Sr3PbO4 (Pm-3m, no. 221) was studied in LDA (remark: doubtful: it includes the strain energy of another functional's geometry), where its mixing enthalpy with respect to Fm-3m SrO and Fm-3m PbO equals -37.04 meV per atom.